We ran r²SCAN+U and HSE06 on CaWF5 [C2/c] and found that its ion-clamped dielectric constant is 2.22, its ionic part of the relative permittivity is 3.05, its n is 1.49, its refractive index anisotropy (Δn) is 0.025, its below-gap reflectance is 0.039 and its clamped-ion polarisability is 7.70 Å³ per formula unit.